r2SCAN predicts that Sc7As2Te2 (#44) has a DOS(E_F) of 0.49 per eV per atom.
r2SCAN predicts that Li2AuGe (#216) has a DOS(E_F) of 0.25 per eV per atom.
r2SCAN predicts that MgIr5Zn6 (Immm) has a DOS(E_F) of 0.28 per eV per atom.
r2SCAN predicts that Sm2Mn3Cu9P7 (#174) has a DOS(E_F) of 0.087 per eV per atom.